| crystal | case | method | remark | ⁷³Ge isotropic HF parameter a [MHz] | uniaxial part (A∥ − A_iso)/2 of the Ge-73 hyperfine tensor [MHz] |
|---|---|---|---|---|---|
| zinc-blende Si₀.₅Ge₀.₅ | complex formed by carbon at the silicon position and a vacancy on the silicon sublattice, an ordered alloy, charge -1, spin 1/2, about Cs symmetry, nucleus: Ge with 3 Si at 2.41 to 2.44 Å, with the most spin, mean of 2 alike | DD-PBE0 on HSE06 geometries | the ground state is unsure; may be spin-contaminated; the isotropic part lacks core polarization | -125 | -10.2 |